compound & space group & functional & remark & mixing energy relative to Cs$_2$BaZn$_2$Se$_4$ and Cs$_2$BaCa$_2$Se$_4$ in the C2/m structure [meV/atom] \\
\hline
Cs$_2$BaCaZnSe$_4$ & Cm & DFT (LDA) & doubtful: it includes the strain energy of another functional's geometry & 8.978 \\